Calculated properties

Calculations on LiBiTe2 in I41/amd with rev-vdW-DF2 yield a ΔE_f of -0.49 eV/atom.
With PBE, we obtain for LiGaF4 in C2221 a ΔE_f of -2.69 eV/atom.